Computed values

With DFT-PBEsol, we obtain for Sn2GeSe2S (Cm) a formation energy of -0.38 eV/atom.